Compound	Symmetry	Theory	Result
Ta2TcW	Fm-3m, No. 225	r²SCAN	density 16.35 g/cm³; energy above competing phases 41 meV/atom; cohesive energy 7.83 eV/atom; states at Fermi level 0.49 per eV per atom
Bi4Pb5Sn2Te13	P-1, No. 2	r²SCAN	density 7.23 g/cm³; energy above competing phases 29 meV/atom; cohesive energy 2.81 eV/atom
Ca3H12NaNi4	Im-3m, No. 229	r²SCAN	density 3.87 g/cm³; energy above competing phases -13 meV/atom; states at Fermi level 0.15 per eV per atom
Zn3Ru8Te19	Cmc21	r2SCAN+rVV10	density 8.04 g/cm³; energy above competing phases 40 meV/atom; cohesive energy 3.94 eV/atom
As3GeSi2	Cm, No. 8	r2SCAN+rVV10	density 4.20 g/cm³; energy above competing phases 18 meV/atom; cohesive energy 3.89 eV/atom
BaMg2WN4	P3121	r²SCAN	density 5.86 g/cm³; energy above competing phases 39 meV/atom; cohesive energy 5.13 eV/atom
Gd2Mn2Ni5Cu3	Cmc21	r²SCAN	density 8.68 g/cm³; energy above competing phases 19 meV/atom; cohesive energy 4.37 eV/atom; states at Fermi level 0.51 per eV per atom
ordered RuGe0.75Si0.25	R3, No. 146	r²SCAN	density 9.65 g/cm³; energy above competing phases 16 meV/atom; cohesive energy 5.54 eV/atom
CoCuHfTi	F-43m, No. 216	r²SCAN	density 9.56 g/cm³; energy above competing phases 74 meV/atom; cohesive energy 5.15 eV/atom; states at Fermi level 0.44 per eV per atom
B4NiSm	Cmmm, No. 65	r²SCAN	density 6.71 g/cm³; energy above competing phases 43 meV/atom; states at Fermi level 0.37 per eV per atom
Cu2In4Se7	C2, No. 5	r2SCAN+rVV10	density 5.62 g/cm³; energy above competing phases -3 meV/atom; cohesive energy 3.50 eV/atom
O12RbTi2V3	R-3c, No. 167	r2SCAN+U	density 3.16 g/cm³
Al2Cs2OSe3	P-1, No. 2	r²SCAN	density 3.68 g/cm³; energy above competing phases 97 meV/atom; cohesive energy 4.08 eV/atom
CuO3Pd	P-1, No. 2	r2SCAN+U	density 6.87 g/cm³; energy above competing phases 28 meV/atom
AgIn3Sb2Te2	P-4m2, No. 115	r2SCAN+rVV10	density 5.79 g/cm³; energy above competing phases 12 meV/atom; cohesive energy 2.97 eV/atom
BInO2	P-6m2, No. 187	r2SCAN+rVV10	density 4.49 g/cm³; energy above competing phases 172 meV/atom; cohesive energy 5.54 eV/atom